β-gallia (C2/m), Ge–Fe defect pair (GeGa–FeGa), charge 0, spin 2, on the Ga site with 4 O at a mean 1.84 Å and the Ga site with 6 O at a mean 2.00 Å, about C1 symmetry, nucleus: Fe with 6 O at 2.00 to 2.20 Å, part of the defect and with the most spin
functional: HSE06
remark: transition-metal guests' couplings missed their lab check; the orbital term is left out, and may be large
isotropic hyperfine constant a of iron-57: -21.2 MHz
anisotropic ⁵⁷Fe hyperfine coupling constant b (A∥ = a + 2b): 5.81 MHz